Calculated properties

crystal & space group & system & method & remark & maximum atom-resolved spin moment [μB] \\
\hline
Mo1 S8 Ti2 Zr1 & No. 10 & uniaxial strain ε = -2.25% along [100] & HSE12 & - & 1.522 \\
KRuO3 & P21/c & - & r²SCAN & doubtful & 0.638 \\